Computed values

We ran r²SCAN on MgBeS2 (space group I-42d) and found that its bulk modulus is 76 GPa.
When SrMgAg5 (space group I-4m2) is calculated with r²SCAN, the bulk modulus is 66 GPa.
We ran r²SCAN on RbY3F10 (space group Fm-3m) and found that its bulk modulus is 96 GPa.
When Y12Fe6Al (space group Im-3) is calculated with r²SCAN, the bulk modulus is 54 GPa.
When Sr2InIrO6 (space group C2/m) is calculated with r²SCAN, the bulk modulus is 158 GPa.
When CaAu (space group Pnma) is calculated with r²SCAN, the bulk modulus is 54 GPa.
We ran r2SCAN+rVV10 on Rb2P3 (space group Fmmm) and found that its bulk modulus is 20 GPa.
When Ti6ZnAs2 (space group P-62m) is calculated with r²SCAN, the bulk modulus is 140 GPa.
When LuGaO3 (space group P63cm) is calculated with r²SCAN, the bulk modulus is 185 GPa.
We ran r2SCAN+rVV10 on YAlSe3 (space group Pm) and found that its bulk modulus is 24 GPa.
We ran r²SCAN on SrNi9P5 (space group P63/mmc) and found that its bulk modulus is 172 GPa.
We ran r²SCAN on Zr5Pb3Sn (space group P63/mcm) and found that its bulk modulus is 104 GPa.